{"formula": "Mg4Zn2CdO7", "sg": "C2/m", "xc": "HSE03", "remark": "doubtful: it includes the strain energy of another functional's geometry", "mixing energy relative to Mg4Zn3O7 and Mg4Cd3O7 in the C2/m structure [meV atom⁻¹]": 19.40}